Computed values

Crystal	System	Method	Remark	Change in electron barrier height, ΔΦ_B,n (positive = higher EWF) [eV]
Al_N substitutional defect in the TiN(001)/m-HfO2(010)/TiN(001) heterostructure with 7.5 O/nm² in excess	interface 1, electrode-side interfacial plane, coordination 5 Ti, 9.4×10^13 cm^-2	r²SCAN	one site in one model; the defect moves or rebonds away from this site; includes another atom's leaving its site; includes a wider rearrangement of the stack; only its sign was checked against measurements	-0.26
interstitial H in a TiN(001)/m-ZrO2(010)/TiN(001) stack	interface 2, 3.6 Å on the electrode side, density per area 9.2×10¹³ cm⁻²	r²SCAN	one site in one model; only its sign was checked against measurements	0.03